HSE06 gives the (H_{i}–Y_{Ti}) defect complex in anatase (TiO2) (charge +1, spin 1/2, about Cs symmetry, nucleus: Y with 6 O at 2.14 to 2.34 Å, part of the defect, 2.34 Å from the atom with the most spin) (remark: a lower, rearranged state exists; the isotropic part lacks core polarization) a smallest-magnitude principal value of the ⁸⁹Y hyperfine tensor of 3.91 MHz, an intermediate-magnitude principal component of A(⁸⁹Y) of 5.00 MHz and a largest-magnitude principal component of A(⁸⁹Y) of 5.52 MHz.
HSE06 predicts that the (H_{i}–H_{i}) defect complex in cubic Y2O3 (charge -1, spin 1/2, about C3 symmetry, nucleus: Y with 6 O at 2.26 to 2.32 Å and 1 H at 2.46 Å, 2.46 Å from the atom with the most spin, mean of 3 alike) (remark: this charge is never the stable one; the isotropic part lacks core polarization) has a smallest-magnitude principal value of the ⁸⁹Y hyperfine tensor of 7.35 MHz, an intermediate-magnitude principal component of A(⁸⁹Y) of 7.95 MHz and a largest-magnitude principal component of A(⁸⁹Y) of 8.04 MHz.